DFT results

crystal  space group  case  method  remark  result
wurtzite magnesium telluride  -  (21$\bar{3}$0) slab  r²SCAN  -  surface formation energy 0.36 J m-2
chalcopyrite CuBS$_2$  -  -  the study of doping limits (r²SCAN, against HSE06's band edges)  -  E$_{pin}$(p-type) − E$_{VBM}$ -0.72 eV; E$_C$ − E$_F$ at the n-type doping limit 1.49 eV; min(n-type doping limit below CBM, p-type doping limit above VBM) -0.72 eV
tetragonal CdMgSi$_2$P$_4$  I$\bar{4}$  -  G0W0 with spin-orbit coupling  -  computed band gap 2.30 eV
cubic Al$_{31}$Si  Pm$\bar{3}$m  (221) slab  r²SCAN  -  surface formation energy 1.04 J m-2
monoclinic Ir$_2$Mn  Cm  -  r²SCAN  45% if the elements aren't told apart  fractional area of the dominant set of symmetry-equivalent faces on the Wulff polyhedron 19 %
tetragonal scheelite bismuth vanadate  I4$_1$/a  -  G0W0 from r²SCAN  -  offset of the lowest direct bandgap above the fundamental bandgap in one-shot GW before excitonic corrections 0.07 eV
hexagonal GaNbTi  P6$_3$/mmc  -  r²SCAN  -  total magnetic moment per atom 0.00 μ_B/atom
rhombohedral Ga$_2$Co$_3$Mn$_3$  R3m  (11$\bar{2}$0) slab  RPBE  on (11−20), next to Co and Mn  RPBE activation energy for N$_2$ dissociation from the gas phase 0.98 eV; RPBE transition-state energy for N$_2$ dissociation 0.983 eV
orthorhombic ZnCa$_2$Si$_3$  Fmmm  -  r²SCAN  -  atomic volume 20.7 Å3/atom
tetragonal AlGaMgO$_4$  P4$_1$22  (110) slab  r²SCAN  -  ionization energy 6.50 eV
hexagonal Ni$_9$Li$_5$P$_7$  P$\bar{6}$  -  r²SCAN  -  modulus of elasticity in shear 70 GPa; Young's modulus E 180 GPa
inverse Heusler CoFe$_2$Si  F$\bar{4}$3m  -  PBEsol  -  density ρ 7.79 g/cc; energy relative to competing phases -6 meV atom⁻¹; density of states at the Fermi energy 0.38 per eV per atom
tetragonal Al$_2$Fe$_2$LaB  P4/mmm  (001) slab  RPBE  -  RPBE adsorption energy of C 2.13 eV
YTi7Si8O28  P1  -  r²SCAN+U  -  total magnetic moment per atom 0.07 μ_B/atom
trigonal Pt$_2$KSe$_3$  P$\bar{3}$m1  -  r²SCAN  -  total magnetic moment per atom 0.00 μ_B/atom
hexagonal NiZr$_2$As$_2$  P6$_3$/mmc  (10$\bar{1}$3) slab, no spin  r²SCAN  -  work function 4.12 eV
NiGe(BO3)2  R-3  -  r²SCAN  -  K$_0$ 195 GPa
rhombohedral SnInCo$_3$S$_2$  R$\bar{3}$m  (0001) slab, no spin  r²SCAN+rVV10  -  work function 4.68 eV
orthorhombic Ga$_2$RuNp  Cmcm  -  r²SCAN  -  atomic volume 18.2 Å3/atom
orthorhombic Sc$_4$Te$_3$  Cmmm  -  a calculation of the electrons' pair interaction (RPA screening on LDA's bands, with Morel-Anderson retardation)  -  renormalized Coulomb parameter μ* at a phonon frequency of 25 meV 0.17
triclinic Al$_8$In$_3$NdSb$_{12}$  P1  -  HSEsol  4f moments left out  total magnetic moment per atom 0.00 μ_B/atom
monoclinic Sr$_2$CaB$_2$O$_6$  C2/c  -  HSE06  -  ΔE$_f$ -2.97 eV/atom
orthorhombic Ni$_3$W  Pmmn  (021) slab, no spin  r²SCAN  -  surface formation energy 2.71 J m-2
1T-NiTe2  P-3m1  -  r²SCAN+rVV10  -  total magnetic moment per atom 0.00 μ_B/atom